DFT results

Task: estimate the r2SCAN on HSE06 geometries result for a tantalum atom occupying a zirconium lattice site complexed with a nitrogen atom occupying an oxygen lattice site in baddeleyite (ZrO2) (charge -1, spin 1/2, on the O site with 4 Zr at a mean 2.21 Å, about C1 symmetry, nucleus: Zr with 6 O at 2.08 to 2.29 Å and 1 N at 2.12 Å, 3.93 Å from the atom with the most spin) (remark: hardly checked against measurements for such a metal; the isotropic part lacks core polarization; in a test radical the isotropic part was over 25% off the all-electron value).
Answer: axial hyperfine parameter b of ⁹¹Zr (defined by A∥ = a + 2b) -1.09 MHz

Q: What does r2SCAN+rVV10 give for a metal-ferroelectric-metal stack of (111)-oriented Pca2_1 Hf0.5Zr0.5O2 and Ir(111) electrodes at zero bias (6 cation planes thick, ordered alloy, fcc Ir strained to fit the film, abrupt single-domain model, polarization counted from cubic fluorite, with 1/2 O added for each outermost cation at its top interface, polarized toward the top interface, planes counted from the interface that the polarization points away from) (remark: not checked against measurements)?
A: The average Bader charge of the cations in cation plane 1 is 2.61 e, the average Bader charge of the cations in cation plane 2 is 2.67 e, the average Bader charge of the cations in cation plane 3 is 2.67 e, the average Bader charge of the cations in cation plane 4 is 2.67 e, the average Bader charge of the cations in cation plane 5 is 2.67 e and the average Bader charge of the cations in cation plane 6 is 2.63 e.

Q: What does r²SCAN give for the recoil ejection of Si from the surface of bare Si0.5Ge0.5(100), with buckled dimers (p(2×2)) (kick along the outward normal to the Si atom, which has 3 Si-Ge and 1 Si-Si bonds to the surface and lies 1.55 Å below the highest atom, 1.22 nm² cell at 0 K) (remark: Bader's method divides the host's own bonds unreliably)?
A: The net Bader charge of the kicked silicon atom prior to recoil is 0.24 e, the average QTAIM charge of the Ge atoms directly bonded to it before the impulse is -0.14 e and the average QTAIM charge of the Si atoms directly bonded to it before the impulse is -0.15 e.

Task: estimate the HSE06 result for amorphous gallium zinc oxide (1:1 Ga:Zn) with one O replaced by F (at an O site originally bonded to Ga at 1.79 Å, Zn at 1.90 Å, Zn at 1.95 Å) (remark: a learned potential made the glass; not checked against measurements; one site in one model).
Answer: Fermi level, counted upwards from the conduction band minimum, at which the ion takes two electrons and parts into a neutral O vacancy and a distant ion (charge +1) -0.16 eV

Q: What does HISS give for Zr on Al's site near the interface of amorphous ZrO2 on amorphous Al2O3 (0.8 Å into the amorphous Al2O3 from interface 1, at a site bonded to 5 O) (remark: one site in one model; shallow levels aren't counted; includes a wider rearrangement of the stack)?
A: The equilibrium trap charge state with EF at Ev of a-ZrO2 is 1 e and the stable charge q with the Fermi energy at the amorphous ZrO2 conduction-band edge is -1 e.

Q: What does r²SCAN give for Ni at the coincidence interface of Ir(111) with N-terminated TiN(111) (one solute atom per 1.02 nm², matched at 16:13 surface cells, rotated by 13.9°, TiN strained by 0.8% and 0.8%) (remark: this method missed its lab check; an idealized interface, with no sites tried inside the TiN)?
A: The solute-induced change in the work of separation per solute atom in the Rice-Wang model, solute on the TiN side after fracture (negative = embrittling) is 0.66 eV and the W_sep(segregated) − W_sep(clean) per unit area, solute on the TiN fracture surface is 0.10 J/m2.

Q: What does HSE06 give for nitrogen interstitial near the heterointerface of an amorphous Al2O3 film on amorphous InGaZnO4 (1.1 Å into the amorphous InGaZnO4 from interface 1, bonded to 1 Ga + 2 O at charge +3, bonded to 1 Al + 1 Ga + 1 O + 1 Zn at charge -1) (remark: one site in one model; shallow levels aren't counted; a more oxidized form may be more stable)?
A: The equilibrium trap charge state with EF at Ev of a-InGaZnO4 is 3 e and the stable charge q with the Fermi energy at the amorphous InGaZnO4 conduction-band edge is 0.00 e.

Task: estimate the LAK on r2SCAN geometries result for a Zn atom (bonded to 4 O at 1.88 to 2.01 Å) in amorphous In-Ga-Zn oxide (In:Ga:Zn = 2:1:2) (defect-free, quenched sample 6) (remark: such values missed their lab check; a learned potential made the glass).
Answer: ⁶⁷Zn NMR quadrupolar coupling parameter C_Q -18.1 MHz

Task: estimate the HISS + transition-state theory with a kT/h prefactor result for a C dangling bond back-bonded to three Si atoms near the interface of SiO2 on the polar faces of 4H-SiC (model 3) (0.8 Å into the 4H-SiC from interface 2, the C face, (000-1), of 4H-SiC against SiO2, total charge 0, reaction: C-H → bare C + H on a nearby anion) (remark: one path at one site in one model; the same calculation in HSE06 missed its lab check).
Answer: order of magnitude, log10(k/s⁻¹), of the forward rate with zero-point vibrational energy correction at 125 °C -26.5 and order of magnitude, log10(k/s⁻¹), of the forward rate with zero-point vibrational energy correction at 400 °C -10.2

Task: estimate the r2SCAN ΔSCF on r2SCAN+rVV10 geometries result for a C atom (in C11H25HfN3; bonded to 3 H and N; C-N 1.45 Å; one of 5 alike) of reacted HfCp(NMe2)3 (turned into C11H25HfN3 (with H2 from the slab, on O)) on (010) β-Ga2O3 hydroxylated to 5.8 bridging and 5.8 terminal OH/nm² (coverage 0.73 per nm²) (remark: its lab check passed, but had no case like this; other products may be lower).
Answer: C 1s BE (vs. E_vac of the adsorbate-free surface, one-point calibration to experiment) 290.95 eV

Q: What does r²SCAN give for an O atom (bonded to 3 In; to 3 In and 1 Zn without the defect; 2.60 Å from the defect) at an O vacancy holding one H (charge -1; as H on metal; the missing O was bonded to 1 In and 2 Zn; nearest metals Zn at 1.8 Å, In at 2.4 Å, Zn at 2.4 Å, In at 3.4 Å and Zn at 3.7 Å) in amorphous In-Zn-O with In:Zn = 1:1 (remark: such values missed their lab check; a learned potential made the glass; it may ionize in a larger cell; metals trap two of the electrons, and in HSE06 such forms are almost never as stable as charge +1)?
A: The ¹⁷O quadrupolar coupling constant C_Q is 5.66 MHz and the quadrupole asymmetry parameter η is 0.46.

Q: What does r2SCAN with semicore states give for an O atom (bonded to 2 In and 1 Ga at 1.93 to 2.12 Å) in amorphous In-Ga-Zn oxide (In:Ga:Zn = 2:3:1) (defect-free, quenched sample 6) (remark: such values missed their lab check; a learned potential made the glass)?
A: The ¹⁷O quadrupolar coupling constant C_Q is 3.24 MHz.

Task: estimate the r2SCAN+rVV10 result for the short-circuited Ru(0001)/Pca2_1-ZrO2(111)/Ru(0001) heterostructure (6 cation planes thick, hcp Ru strained to fit the film, abrupt single-domain model, polarization counted from cubic fluorite, with 1/2 O removed and 1/2 N added for each outermost cation at its top interface, polarized toward the top interface) (remark: not checked against measurements).
Answer: Pz(mid-film structure) − Pz(cubic fluorite) at zero field 30.1 μC cm⁻², D-field in the middle of the film 29.6 μC cm⁻², out-of-plane strain ε33 at the film's midplane (reference: bulk at the same in-plane lattice) 0.1 % and bulk-averaged out-of-plane polar cation–anion offset Δz_bulk 0.17 angstrom

Task: estimate the r²SCAN result for an O atom (of a hydroxyl; neighbours Ga at 1.86 Å (which has 4 O), In at 2.26 Å (5 O); H at 0.986 Å; 0.99 Å from the defect) at interstitial H (charge -1; as a hydroxyl; nearest metals Ga at 2.4 Å, In at 2.7 Å, Ga at 2.8 Å, Ga at 3.1 Å and Ga at 3.2 Å) in amorphous In-Ga-O with In:Ga = 1:2 (remark: such values missed their lab check; a learned potential made the glass; metals trap two of the electrons, and in HSE06 such forms are almost never as stable as charge +1; includes a lasting rearrangement of the glass).
Answer: ¹⁷O quadrupolar coupling constant C_Q 6.54 MHz and quadrupole asymmetry parameter η 0.67

Task: estimate the LAK on r2SCAN geometries result for an In atom (bonded to 5 O; to 6 O without the defect; 2.47 Å from the defect) at an O vacancy (charge 0; the missing O was bonded to 2 In and 2 Zn; nearest metals In at 1.5 Å, Zn at 2.0 Å, In at 2.5 Å, Zn at 2.5 Å and Zn at 3.3 Å) in amorphous In-Zn oxide (In:Zn = 1:5) (remark: such values missed their lab check, which had only other elements; a learned potential made the glass; includes a lasting rearrangement of the glass).
Answer: C_Q (e²qQ/h) of ¹¹⁵In -205 MHz

Q: What does r²SCAN give for a Zn atom (bonded to 4 O; 3.48 Å from the defect) at interstitial H (charge -1; as H on metal; nearest metals Zn at 1.6 Å, Zn at 1.7 Å, Zn at 2.7 Å, In at 2.9 Å and Zn at 3.2 Å) in amorphous In-Zn-O with In:Zn = 1:3 (remark: such values missed their lab check; a learned potential made the glass; usually not the lowest form at this charge; includes a lasting rearrangement of the glass)?
A: The ⁶⁷Zn NMR quadrupolar coupling parameter C_Q is 22.0 MHz and the quadrupole asymmetry parameter η is 0.58.

Task: estimate the PBEsol ΔSCF on r2SCAN+rVV10 geometries result for a C atom (in a molecule with no bond to the surface; bonded to 3 H and C) of intact adsorbed butanal on α-Al2O3 (0001) (hydroxylated, bridging OH: 15.3 nm⁻²) (coverage 0.73 per nm²) (remark: not checked against measurements).
Answer: core-level C 1s binding-energy shift (relative to C bonded to 3 H and C in gaseous butanal) -1.04 eV

Q: What does r²SCAN give for an O atom (neighbours Zn at 1.98 Å (which has 5 O), In at 2.01 Å (4 O), In at 2.04 Å (4 O); 3.12 Å from the defect) at an O vacancy holding one H (charge +1; as H on metal; the missing O was bonded to 2 In and 1 Ga; nearest metals Ga at 1.8 Å, In at 2.5 Å, In at 2.5 Å, Zn at 3.2 Å and In at 3.6 Å) in amorphous InGaZnO_x (In/Ga/Zn molar ratio 5/1/6) (remark: not checked against measurements; a learned potential made the glass; without the cell's charged background, about 0.2 eV higher per unit of positive charge; with the core hole its sign may differ)?
A: The initial-state O 1s binding energy relative to the average for oxygen in the defect-free film is 0.73 eV and the initial-state chemical shift of the O 1s XPS binding energy from the same atom's defect-free value is 0.34 eV.

Task: estimate the ωB97M-V/C-PCM//B3LYP-D4 result for the aqueous cleavage of the Ti-N bond of TiF3-NHTi(OH)3 (a cluster model of the oxidised surface of a nitride of Ti) by H2O2 (keeping its O-O bond) (3 further explicit waters, etchant at 1 mol/L, a path on which the metal first binds the new group) (remark: this method missed its lab check; includes the metal's uptake of water; the metal may hold too few waters; forms with a further bridge, which can be much lower, were left out).
Answer: ΔG(separated reactants → reactant complex) at 25 °C -87.8 kJ mol⁻¹, ΔG‡(TS1) vs. separated reactants (Ti–O formation, 25 °C) -56.6 kJ mol⁻¹, relative Gibbs energy of intermediate 1 (bond intact, new group other than H2O on the metal center, 25 °C, separated reactants = 0) -86.1 kJ mol⁻¹, ΔG of TS2 vs. separated reactants (H transfer, 25 °C) -82.7 kJ mol⁻¹, ΔG(IM2) relative to isolated reactants (bond unbroken, new metal-bound group other than H₂O, T = 25 °C) -82.0 kJ mol⁻¹ and G_rel of the 3rd TS (H transfer, T = 25 °C, zero at separated reactants) -75.8 kJ mol⁻¹

Q: What does r²SCAN give for Li on Si's site in Pd2Si in P-62m (the lowest of the inequivalent sites, rich limits set by the pure elements or spontaneous vacancies, ignoring other compounds) (remark: not checked against measurements)?
A: The heat of solution of bulk lithium at the Pd-rich limit is -1.43 eV and the heat of solution of bulk lithium at the Si-rich limit is 0.64 eV.

Q: What does r2SCAN with semicore states give for an O atom (bonded to 2 In and 1 Zn at 1.91 to 2.10 Å) in amorphous In-Zn-O with In:Zn = 1:2 (defect-free, quenched sample 5) (remark: such values missed their lab check; a learned potential made the glass)?
A: The ¹⁷O quadrupolar coupling constant C_Q is 4.84 MHz.

Task: estimate the r²SCAN result for Ba-doped antipolar orthorhombic Pbca ZrO2 with 6.25% Ba on the cation sites and 3.12% charge-compensating O vacancies on the O sites (clamped to the polar phase's (001) plane at +2% biaxial strain, in its own lowest orientation, one quasi-random Zr30Ba2O62 cell) (remark: not checked against measurements).
Answer: relative energy with respect to the ferroelectric Pca2_1 film -30.3 meV per formula unit

Q: What does RPBE//r2SCAN+rVV10 give for the etch step (*Ge)GeF3 + H2O(g) → *GeH + GeF3(OH)(g) (H2O breaking the last Ge-Ge back bond; once the site has reacted with 2 HF) on Ge(111) with a monolayer of H (one on each outermost Ge atom) (1.25 nm² cell) (remark: not checked against measurements; may include the relief of strain in an etched pit)?
A: The ΔE_rxn with reactants and products at infinite separation is -0.06 eV, the ΔE (separated reactants → adsorbed products) is 0.21 eV and the desorption energy E_des of the volatile product is -0.27 eV.

Q: What does r²SCAN give for W at the coincidence interface of Cu(111) with Ta-terminated WC-type TaN(0001) (substituting on the most compressed Cu site, one solute atom per 0.66 nm², matched at 4:3 surface cells, rotated by 30°, TaN strained by -0.6% and -0.6%) (remark: not checked against measurements; an idealized interface, with no sites tried inside the TaN)?
A: The E_seg vs. substitutional solute in bulk Cu (E_seg < 0: segregation favored) is -0.28 eV.

Task: estimate the r2SCAN+rVV10 result for the etch step PF3(g) → F (on 1 Ge) + PF2 (on 1 O) (PF3 breaking its P-F bond) on clean rutile GeO2(110) surface (1.07 nm² cell) (remark: sensitive to the slab's thickness).
Answer: fluorine–phosphorus separation in the transition state for the bond that breaks 2.21 angstrom

Task: estimate the rev-vdW-DF2 result for an ordered monolayer of the alkene C9H10 (Si-H* + R-CH=CH2 → Si-CH2CH2R*, R = benzyl) on Si(111):H (1 H per topmost Si) (5.21 molecules per nm², 2 per cell) (remark: this kind of calculation missed its lab check; such changes were mostly too negative).
Answer: ΔΦ (vacuum level shift, no band bending) -0.76 eV

Q: What does RPBE on r2SCAN+rVV10 geometries give for a w-GaN(0001) capacitor with RuO2-terminated SrRuO3(001) electrodes under short-circuit boundary conditions (8 cation planes thick, cubic perovskite SrRuO3 strained to fit the film, single domain) (remark: the same calculation in r2SCAN+rVV10 missed its lab check; an electrode reconstructed; an interface reacted; a band edge may be pinned at the Fermi level; includes any change in the interface's bonding)?
A: The change in electron Schottky barrier height on polarization reversal (P away from minus toward the electrode) is 1.11 eV.

Task: estimate the harmonic transition-state theory on RPBE//rev-vdW-DF2 result for N2O* dissociation to NO* + N* on CH2CHCH2/Mo(110) with 2.7 CH2CHCH2 species/nm² (1.12 nm² cell) (remark: an adsorbed state may be short-lived; it may split as it lands).
Answer: log10 of the rate constant of the forward reaction in s⁻¹ at 200 °C 8.3, log10 of the rate constant of the forward reaction in s⁻¹ at 300 °C 9.1 and log10 of the rate constant of the forward reaction in s⁻¹ at 400 °C 9.7

Q: What does HSE06 give for a hydrogen interstitial defect complexed with a vacant silicon site in β-Si3N4 in P63/m, #176 (net spin 0 μB at charge +1 and 1 μB at charge 0, in a metastable form at charge 0) (remark: the same atoms are lower as another defect; such barriers missed their lab check, and real ones can be far lower)?
A: The classical activation energy for hole capture at charge 0, from the CC diagram is 0.01 eV and the activation barrier for capture of a hole at charge 0, Marcus model is 0.02 eV.

Task: estimate the PBEsol result for Re_2/RuAl(110) (clean surface) (lowest flat-lying form).
Answer: shortest intracluster Re–Re distance 2.46 angstrom, d_min to surface Ru 2.39 angstrom, Q_Bader of the cluster -0.50 e, sum of the Hirshfeld spin moments of the cluster atoms 0.0 Bohr magnetons and binding energy of the cluster to the surface, relative to the free cluster in the same frozen geometry (positive if bound) 10.76 eV

Q: What does optB88-vdW//rev-vdW-DF2 give for an adlayer of C2H5 on Al/Cu-terminated η2-CuAl(001) (axes b < c < a) (1.23 nm² cell) (remark: not checked against measurements; the surface itself rearranges; at best metastable in rev-vdW-DF2; a forced packing, past saturation; may be far too high, as forms that rebuild the surface were set aside)?
A: The mean formation energy per adsorbate at 9.7 per nm², against CH4(g) and H2(g) is 1.74 eV.

Task: estimate the r2SCAN+rVV10 result for a surface W atom (bonded to O and 10 W, and to Cl of the adsorbate; 1.2 Å below the adsorbate-free surface's top heavy atom; one of 2 alike) beside reacted SiMe3Cl (split into C3H9Si (on O) and Cl (on W)) on W(110), with half a layer of O in threefold hollows (2×1) (coverage 0.88 per nm²) (remark: other products may be lower).
Answer: d(W–O) 2.08 angstrom, W-W bond length (min) 2.63 angstrom, longest W–W bond 3.24 angstrom and distance from surface W to the bonded Cl atom of the adsorbate 2.71 angstrom